Computed values

compound, space group, functional, lattice constant a [Å], lattice constant b [Å], lattice constant c [Å], density [g/cm³], mean distance to the nearest neighbour [Å], β of the conventional cell [°]
As2SeTe2, #12, PBE+D3(BJ), 14.35, 3.944, 9.067, 6.297, 2.622, 95.75